First-principles data

formula & case & functional & remark & shortest adsorbate–surface Ti–Mo distance [angstrom] \\
\hline
TiBr$_4$ adsorption complex on clean Mo(110) & undissociated, 0.89 molecules/nm² & vdW-DF2 & partly dissociated, with a bond stretched by over 18%; at best metastable, as a reacted form is lower in r2SCAN+rVV10 & 2.64 \\